Simulation summary

Q: What does r²SCAN give for an O atom (bonded to 1 In, 2 Ga and 1 Zn; 3.33 Å from the defect) at an O vacancy holding one H (charge -1; as H on metal; the missing O was bonded to 3 In and 1 Ga; nearest metals In at 1.6 Å, In at 1.8 Å, In at 2.2 Å, Zn at 3.5 Å and Ga at 3.6 Å) in InGaZnO4 (amorphous) (remark: such values missed their lab check; a learned potential made the glass; metals trap two of the electrons, and in HSE06 such forms are almost never as stable as charge +1)?
A: The oxygen-17 quadrupolar coupling C_Q is 3.48 MHz and the asymmetry parameter η of the electric field gradient tensor is 0.54.